- BiNbO$_{3}$ (bismuth niobium oxide) (No. 51): r²SCAN+rVV10 atomic volume 16.5 Å³ per atom
- Ni$_{2}$WO$_{6}$ (nickel tungsten oxide) (No. 2): r²SCAN+U atomic volume 10.7 Å³ per atom